crystal	space group	method	remark	heat of formation [eV atom⁻¹]
Sr4HfTiO8	Cmmm, #65	DFT (PBEsol)	-	-3.2
SrNiGe2	Cmmm, #65	hybrid DFT (HSE06)	doubtful: it includes the strain energy of another functional's geometry	-0.5
Mn4ZnN3	P6_3/mmc, #194	DFT (LDA)	doubtful: it includes the strain energy of another functional's geometry	-0.6
Bi2Si3O9	P6_3/m, #176	MACE-MPA-0 (machine-learned potential)	-	-2.4
LaPdHg	P-62m, #189	hybrid DFT (HSE06)	doubtful: it includes the strain energy of another functional's geometry	-0.9
Sn5Si4Ge	Cm	DFT (PBEsol)	-	0.1
Ag5Se2S	Imm2, #44	DFT (LDA)	doubtful: it includes the strain energy of another functional's geometry	0.0
Ru9Zn7Sb8	Fm-3m	PET-MAD-S 1.6 (machine-learned potential)	-	-0.2
CrMnNi4	Amm2, #38	DFT (PBEsol)	doubtful	0.0
RhBiS	P213	DFT (PBEsol)	-	-0.5
V4N2PAs	P-6m2	PET-OMat-S (machine-learned potential)	-	-0.9
HfZr2Rh2NiAl3	Amm2	WC	doubtful: it includes the strain energy of another functional's geometry	-0.8
Nb2Te3	P21/m	DFT (PBEsol)	-	-0.5
Rb3TaS2Se2	Fmm2, #42	DFT (LDA)	-	-1.3
Ir3S2Te4	C2/m	DFT (PBEsol)	-	-0.3
Cu2SiSSe2	Cmc2_1, #36	DFT (LDA)	doubtful: it includes the strain energy of another functional's geometry	-0.3